Computed values

Ca6 Ga1 Zn1 [I4/mmm], Ga_{Zn}[0] center, periodic cell with 32 atoms / r2SCAN / average displacement of first-nearest-neighbor atoms away from the defect site: -0.003 Å / maximum change in position of a host atom: 0.006 Å
Sc3IrO6 [R-3], neutral Ir vacancy (site 1 of 2), 40-atom cell / DD-RSH-CAM (remark: doubtful) / calculated largest gap near EF: 2.668 eV
Al3 As2 Sb1 [Pm], V_{As}[0] center (site 3 of 4), periodic cell with 48 atoms / r2SCAN / M_tot per cell: 1 μB / maximum local spin moment: 0.182 μB
Ir1 Ni1 Sr1 Zn1, film, in (11-20) orientation,, ~8 Å thick, outermost Ir replaced by Co / PBEsol / average nearest-neighbor distance ⟨dNN⟩: 2.478 Å / out-of-plane distance between the outermost atoms: 6.414 Å / nearest-neighbor distance between a substituted site and the rest of the film: 2.269 Å
Si1 Zn1 Zr2 [Amm2], V_{Zr}[0] center (next to 4 Si and 3 Zn), periodic cell with 28 atoms / r2SCAN / average displacement of first-nearest-neighbor atoms away from the defect site: -0.018 Å / maximum change in position of a host atom: 0.052 Å
Ca1 La1 Se2 [P4/mmm], V_{La}[0] center, periodic cell with 32 atoms / HSEsol / near-Fermi-level density of states (DOS, window half-width ≈ 0.4 eV): 0.233 states/eV per atom
Hf1 Mo1 Pt4 Si6 [Pm] / HSE12s / near-Fermi-level density of states (DOS, window half-width ≈ 0.4 eV): 0.224 states/eV per atom
C1 Sc2 [P-3m1], Ta_{Sc} center, 1-in-18 replacement / HSE06 / ΔE_sub: 0.33 eV